Formula & Symmetry & Functional & Result \\
\hline
orthorhombic CoPr3Ge2 & Pnma, orthorhombic & DFT-r2SCAN & magnetic moment at the cobalt sites with 4f moments omitted 1.43 μB \\
hexagonal FeTb6Sb2 & P-62m, hexagonal & r2SCAN+rVV10 & magnetic moment at the iron sites with 4f moments omitted -2.67 μB \\
monoclinic PaEr2Rb2Te6 & C2/m, monoclinic & r2SCAN+rVV10 & magnetic moment at the protactinium sites with 4f moments omitted 1.05 μB \\
rhombohedral PuDy3K4S8 & R-3m, rhombohedral & r2SCAN+rVV10 & magnetic moment at the plutonium sites with 4f moments omitted 4.71 μB \\
cubic Mn23Tb6 & Fm-3m, cubic & DFT-r2SCAN & magnetic moment at the terbium sites with 4f moments omitted 0.13 μB \\
monoclinic PaPm2Cs2Se6 & C2/m, monoclinic & r2SCAN+rVV10 & magnetic moment at the protactinium sites with 4f moments omitted 0.96 μB \\
Ca2HoUO6 & R3 & r2SCAN+U & magnetic moment at the uranium sites with 4f moments omitted 0.90 μB \\
perovskite-type Rh3DyB & - & DFT-r2SCAN & magnetic moment at the rhodium sites with 4f moments omitted 0.18 μB \\
tetragonal CrSmO4 & I4_122, tetragonal & r2SCAN+U & magnetic moment at the chromium sites with 4f moments omitted 0.79 μB \\
rhombohedral Co14Cr3Pr2 & R-3m, rhombohedral & DFT-r2SCAN & magnetic moment at the praseodymium sites with 4f moments omitted -0.19 μB \\
TbV4Fe8 & I4/mmm & DFT-r2SCAN & magnetic moment at the terbium sites with 4f moments omitted -0.29 μB; magnetic moment at the vanadium sites with 4f moments omitted -1.38 μB \\
tetragonal Fe2DyGe2 & I4/mmm, tetragonal & DFT-r2SCAN & magnetic moment at the iron sites with 4f moments omitted 2.76 μB; magnetic moment at the germanium sites with 4f moments omitted -0.05 μB \\
rhombohedral Co12PrB6 & R-3m, rhombohedral & DFT-r2SCAN & magnetic moment at the praseodymium sites with 4f moments omitted -0.09 μB; magnetic moment at the boron sites with 4f moments omitted -0.07 μB \\
monoclinic PaDy2K2S6 & C2/m, monoclinic & r2SCAN+rVV10 & magnetic moment at the protactinium sites with 4f moments omitted 0.90 μB \\